First-principles data

Task: estimate the transition-state theory on ωB97M-V//PBE0-D3(BJ) result for the gas-phase reaction Ir(iPr-amd)(chd) + H2 → IrH(chd) + HiPr-amd (chd: 1,3-cyclohexadiene, iPr-amd: N,N'-diisopropylacetamidinato) (remark: not checked against measurements; the saddle lies below the separated products; oxidative addition wasn't searched).
Answer: log10 of the pseudo-first-order rate constant in s⁻¹ at 100 Pa of co-reactant and 200 °C -5.9, log10 of the pseudo-first-order rate constant in s⁻¹ at 100 Pa of co-reactant and 300 °C -3.0 and log10 of the pseudo-first-order rate constant in s⁻¹ at 100 Pa of co-reactant and 400 °C -1.0

Q: What does transition-state theory on CCSD(T)//PBE0-D3(BJ) give for the gas-phase reaction VEt4 + NH3 → VEt3(NH2) + C2H6 (remark: not checked against measurements; the barrier from the reactants' complex may be much higher)?
A: The log10 of the pseudo-first-order rate constant in s⁻¹ at 100 Pa of co-reactant and 200 °C is -5.5, the log10 of the pseudo-first-order rate constant in s⁻¹ at 100 Pa of co-reactant and 300 °C is -4.2 and the log10 of the pseudo-first-order rate constant in s⁻¹ at 100 Pa of co-reactant and 400 °C is -3.2.

Q: What does transition-state theory on ωB97M(2)//PBE0-D3(BJ) give for the gas-phase reaction MoOF3 + SiH4 → Mo(O)HF2 + SiH3F (remark: not checked against measurements)?
A: The log10 of the pseudo-first-order rate constant in s⁻¹ at 100 Pa of co-reactant and 200 °C is -0.2, the log10 of the pseudo-first-order rate constant in s⁻¹ at 100 Pa of co-reactant and 300 °C is 0.2 and the log10 of the pseudo-first-order rate constant in s⁻¹ at 100 Pa of co-reactant and 400 °C is 0.5.

Task: estimate the transition-state theory on CCSD(T)//PBE0-D3(BJ) result for the gas-phase reaction Se(OEt)2 + NH3 → Se(NH2)(OEt) + EtOH (remark: not checked against measurements; the barrier from the reactants' complex may be much higher).
Answer: log10 of the pseudo-first-order rate constant in s⁻¹ at 100 Pa of co-reactant and 200 °C -13.6, log10 of the pseudo-first-order rate constant in s⁻¹ at 100 Pa of co-reactant and 300 °C -10.8 and log10 of the pseudo-first-order rate constant in s⁻¹ at 100 Pa of co-reactant and 400 °C -8.9

Task: estimate the transition-state theory on PBE0-D3(BJ) result for the gas-phase reaction Bi(OEt)3 + H2O → Bi(OH)(OEt)2 + EtOH (remark: not checked against measurements; the barrier from the reactants' complex may be much higher).
Answer: log10 of the pseudo-first-order rate constant in s⁻¹ at 100 Pa of co-reactant and 200 °C 0.4, log10 of the pseudo-first-order rate constant in s⁻¹ at 100 Pa of co-reactant and 300 °C 0.6 and log10 of the pseudo-first-order rate constant in s⁻¹ at 100 Pa of co-reactant and 400 °C 0.8

Q: What does transition-state theory on r²SCAN-D4//PBE0-D3(BJ) give for the gas-phase reaction Sn(dmamp)2 + H2O → Sn(OH)(dmamp) + Hdmamp (dmamp: 1-dimethylamino-2-methyl-2-propoxo) (remark: not checked against measurements; the saddle lies below the separated products; the barrier from the reactants' complex may be much higher)?
A: The log10 of the pseudo-first-order rate constant in s⁻¹ at 100 Pa of co-reactant and 200 °C is -1.2, the log10 of the pseudo-first-order rate constant in s⁻¹ at 100 Pa of co-reactant and 300 °C is -0.6 and the log10 of the pseudo-first-order rate constant in s⁻¹ at 100 Pa of co-reactant and 400 °C is -0.2.

Task: estimate the transition-state theory on ωB97M-V//PBE0-D3(BJ) result for the gas-phase reaction Sn(NMe2)4 + HF → SnF(NMe2)3 + HNMe2 (remark: not checked against measurements; the reactants first form a complex; the barrier from the reactants' complex may be much higher; at the collision or kT/h limit).
Answer: log10 of the pseudo-first-order rate constant in s⁻¹ at 100 Pa of co-reactant and 400 °C 6.9

Task: estimate the transition-state theory on ωB97M(2)//PBE0-D3(BJ) result for the gas-phase reaction Al(OMe)3 + H2O → Al(OH)(OMe)2 + MeOH (remark: not checked against measurements; the saddle lies below the separated products; the reactants first form a complex; the barrier from the reactants' complex may be much higher).
Answer: log10 of the pseudo-first-order rate constant in s⁻¹ at 100 Pa of co-reactant and 400 °C 6.8

Task: estimate the transition-state theory on ωB97M-V//PBE0-D3(BJ) result for the gas-phase reaction MoI3 + SiH4 → MoHI2 + SiH3I (remark: not checked against measurements; the saddle lies below the separated products; oxidative addition wasn't searched).
Answer: log10 of the pseudo-first-order rate constant in s⁻¹ at 100 Pa of co-reactant and 200 °C -2.5, log10 of the pseudo-first-order rate constant in s⁻¹ at 100 Pa of co-reactant and 300 °C -1.6 and log10 of the pseudo-first-order rate constant in s⁻¹ at 100 Pa of co-reactant and 400 °C -0.9

Q: What does transition-state theory on ωB97M-V//PBE0-D3(BJ) give for the gas-phase reaction Rh(OAc)3 + H2 → RhH(OAc)2 + AcOH (remark: not checked against measurements; oxidative addition wasn't searched)?
A: The log10 of the pseudo-first-order rate constant in s⁻¹ at 100 Pa of co-reactant and 200 °C is -3.3, the log10 of the pseudo-first-order rate constant in s⁻¹ at 100 Pa of co-reactant and 300 °C is -1.9 and the log10 of the pseudo-first-order rate constant in s⁻¹ at 100 Pa of co-reactant and 400 °C is -0.8.

Task: estimate the transition-state theory on ωB97M(2)//PBE0-D3(BJ) result for the gas-phase reaction Ti(OEt)4 + HF → TiF(OEt)3 + EtOH (remark: not checked against measurements; the reactants first form a complex; the barrier from the reactants' complex may be much higher).
Answer: log10 of the pseudo-first-order rate constant in s⁻¹ at 100 Pa of co-reactant and 200 °C 4.9, log10 of the pseudo-first-order rate constant in s⁻¹ at 100 Pa of co-reactant and 300 °C 4.4 and log10 of the pseudo-first-order rate constant in s⁻¹ at 100 Pa of co-reactant and 400 °C 4.1

Q: What does transition-state theory on PBE0-D3(BJ) give for the gas-phase reaction BiF3 + H2O → BiF2(OH) + HF (remark: not checked against measurements; the saddle lies below the separated products; the barrier from the reactants' complex may be much higher)?
A: The log10 of the pseudo-first-order rate constant in s⁻¹ at 100 Pa of co-reactant and 200 °C is 2.4, the log10 of the pseudo-first-order rate constant in s⁻¹ at 100 Pa of co-reactant and 300 °C is 2.4 and the log10 of the pseudo-first-order rate constant in s⁻¹ at 100 Pa of co-reactant and 400 °C is 2.5.

Q: What does transition-state theory on r²SCAN-D4//PBE0-D3(BJ) give for the gas-phase reaction Zr(OMe)4 + H2O → Zr(OH)(OMe)3 + MeOH (remark: not checked against measurements; the saddle lies below the separated products; the reactants first form a complex; the barrier from the reactants' complex may be much higher)?
A: The log10 of the pseudo-first-order rate constant in s⁻¹ at 100 Pa of co-reactant and 200 °C is 4.8, the log10 of the pseudo-first-order rate constant in s⁻¹ at 100 Pa of co-reactant and 300 °C is 4.6 and the log10 of the pseudo-first-order rate constant in s⁻¹ at 100 Pa of co-reactant and 400 °C is 4.4.

Task: estimate the transition-state theory on CCSD(T)//ωB97M-V result for the gas-phase reaction SnCl2 + H2O → SnCl(OH) + HCl (remark: not checked against measurements; the saddle lies below the separated products; the barrier from the reactants' complex may be much higher).
Answer: log10 of the pseudo-first-order rate constant in s⁻¹ at 100 Pa of co-reactant and 200 °C -0.3, log10 of the pseudo-first-order rate constant in s⁻¹ at 100 Pa of co-reactant and 300 °C 0.2 and log10 of the pseudo-first-order rate constant in s⁻¹ at 100 Pa of co-reactant and 400 °C 0.6

Q: What does transition-state theory on PBE0-D3(BJ) give for the gas-phase reaction SiH3Me + NH3 → SiH3(NH2) + CH4 (remark: not checked against measurements; the barrier from the reactants' complex may be much higher)?
A: The log10 of the pseudo-first-order rate constant in s⁻¹ at 100 Pa of co-reactant and 200 °C is -18.3, the log10 of the pseudo-first-order rate constant in s⁻¹ at 100 Pa of co-reactant and 300 °C is -14.6 and the log10 of the pseudo-first-order rate constant in s⁻¹ at 100 Pa of co-reactant and 400 °C is -11.9.

Task: estimate the transition-state theory on CCSD(T)//PBE0-D3(BJ) result for the gas-phase reaction TiCp(NMe2)3 + H2O → TiCp(NMe2)2(OH) + HNMe2 (remark: not checked against measurements; the barrier from the reactants' complex may be much higher).
Answer: log10 of the pseudo-first-order rate constant in s⁻¹ at 100 Pa of co-reactant and 200 °C -2.0, log10 of the pseudo-first-order rate constant in s⁻¹ at 100 Pa of co-reactant and 300 °C -1.4 and log10 of the pseudo-first-order rate constant in s⁻¹ at 100 Pa of co-reactant and 400 °C -1.0

Task: estimate the transition-state theory on ωB97M(2)//PBE0-D3(BJ) result for the gas-phase reaction MoF4 + NH3 → MoF3(NH2) + HF (remark: not checked against measurements; the saddle lies below the separated products; the barrier from the reactants' complex may be much higher).
Answer: log10 of the pseudo-first-order rate constant in s⁻¹ at 100 Pa of co-reactant and 200 °C 0.6, log10 of the pseudo-first-order rate constant in s⁻¹ at 100 Pa of co-reactant and 300 °C 1.1 and log10 of the pseudo-first-order rate constant in s⁻¹ at 100 Pa of co-reactant and 400 °C 1.4

Task: estimate the transition-state theory on r²SCAN-D4//PBE0-D3(BJ) result for the gas-phase reaction Si(NEtMe)4 + NH3 → Si(NH2)(NEtMe)3 + HNEtMe (remark: not checked against measurements; the barrier from the reactants' complex may be much higher).
Answer: log10 of the pseudo-first-order rate constant in s⁻¹ at 100 Pa of co-reactant and 200 °C -16.3, log10 of the pseudo-first-order rate constant in s⁻¹ at 100 Pa of co-reactant and 300 °C -13.2 and log10 of the pseudo-first-order rate constant in s⁻¹ at 100 Pa of co-reactant and 400 °C -11.0

Task: estimate the transition-state theory on ωB97M-V result for the gas-phase reaction Se(OtBu)2 + NH3 → Se(NH2)(OtBu) + tBuOH (remark: not checked against measurements; the barrier from the reactants' complex may be much higher).
Answer: log10 of the pseudo-first-order rate constant in s⁻¹ at 100 Pa of co-reactant and 200 °C -14.9, log10 of the pseudo-first-order rate constant in s⁻¹ at 100 Pa of co-reactant and 300 °C -11.9 and log10 of the pseudo-first-order rate constant in s⁻¹ at 100 Pa of co-reactant and 400 °C -9.8

Q: What does transition-state theory on ωB97M-V//PBE0-D3(BJ) give for the gas-phase reaction CoCp(CO)2 + HF → CoF(CO)2 + CpH (remark: not checked against measurements; unsure, as CCSD(T) disagrees; the products need a change of spin; the barrier from the reactants' complex may be much higher)?
A: The log10 of the pseudo-first-order rate constant in s⁻¹ at 100 Pa of co-reactant and 200 °C is -12.2, the log10 of the pseudo-first-order rate constant in s⁻¹ at 100 Pa of co-reactant and 300 °C is -9.6 and the log10 of the pseudo-first-order rate constant in s⁻¹ at 100 Pa of co-reactant and 400 °C is -7.7.

Q: What does transition-state theory on r²SCAN-D4//PBE0-D3(BJ) give for the gas-phase reaction V(OMe)4 + H2O → V(OH)(OMe)3 + MeOH (remark: not checked against measurements; the saddle lies below the separated products; the barrier from the reactants' complex may be much higher)?
A: The log10 of the pseudo-first-order rate constant in s⁻¹ at 100 Pa of co-reactant and 200 °C is 0.8, the log10 of the pseudo-first-order rate constant in s⁻¹ at 100 Pa of co-reactant and 300 °C is 1.1 and the log10 of the pseudo-first-order rate constant in s⁻¹ at 100 Pa of co-reactant and 400 °C is 1.3.

Task: estimate the transition-state theory on r²SCAN-D4//PBE0-D3(BJ) result for the gas-phase reaction NiCl2 + SiH4 → NiHCl + SiH3Cl (remark: not checked against measurements; the saddle lies below the separated products; the program warned about an electronic state; oxidative addition wasn't searched).
Answer: log10 of the pseudo-first-order rate constant in s⁻¹ at 100 Pa of co-reactant and 200 °C -0.7, log10 of the pseudo-first-order rate constant in s⁻¹ at 100 Pa of co-reactant and 300 °C 0.2 and log10 of the pseudo-first-order rate constant in s⁻¹ at 100 Pa of co-reactant and 400 °C 0.9

Q: What does transition-state theory on CCSD(T)//ωB97M-V give for the gas-phase reaction Ir(C5Me5)(C2H4)2 + NH3 → Ir(NH2)(C2H4)2 + C5Me5H (remark: not checked against measurements; the saddle lies below the separated products; the barrier from the reactants' complex may be much higher)?
A: The log10 of the pseudo-first-order rate constant in s⁻¹ at 100 Pa of co-reactant and 200 °C is -21.1, the log10 of the pseudo-first-order rate constant in s⁻¹ at 100 Pa of co-reactant and 300 °C is -17.2 and the log10 of the pseudo-first-order rate constant in s⁻¹ at 100 Pa of co-reactant and 400 °C is -14.4.

Task: estimate the transition-state theory on ωB97M(2)//PBE0-D3(BJ) result for the gas-phase reaction Mo(NtBu)2(StBu)2 + NH3 → Mo(NtBu)2(NH2)(StBu) + tBuSH (remark: not checked against measurements; the barrier from the reactants' complex may be much higher).
Answer: log10 of the pseudo-first-order rate constant in s⁻¹ at 100 Pa of co-reactant and 200 °C -7.9, log10 of the pseudo-first-order rate constant in s⁻¹ at 100 Pa of co-reactant and 300 °C -6.1 and log10 of the pseudo-first-order rate constant in s⁻¹ at 100 Pa of co-reactant and 400 °C -4.8